Computed values

Ni7(PO4)6 (space group P-1) was studied in Boltzmann equation in r2SCAN+U (remark: without scattering by electrons or spins; metallic, and in good metals electrons carry most of the heat; the lattice part leaves out scattering by electrons, so may be too high), where its ratio of the best direction's lattice thermal conductivity to the worst's at 300 K by the Boltzmann equation in r2SCAN+U equals 1.41, its lattice thermal conductivity in its worst direction at 300 K by the Boltzmann equation in r2SCAN+U equals 2.06 W/(m K), its mean lattice thermal conductivity at 300 K by the Boltzmann equation in r2SCAN+U equals 2.48 W/(m K) and its mean lattice thermal conductivity in r2SCAN+U at 300 K in grains of 20 nm equals 1.61 W/(m K).
Within Boltzmann equation in r2SCAN+U, NbV3O8 (space group Cm) (remark: without scattering by spins) is found to have a ratio of the best direction's lattice thermal conductivity to the worst's at 300 K by the Boltzmann equation in r2SCAN+U of 1.65, a lattice thermal conductivity in its worst direction at 300 K by the Boltzmann equation in r2SCAN+U of 5.22 W/(m K) and a mean lattice thermal conductivity in r2SCAN+U at 300 K of 6.48 W/(m K).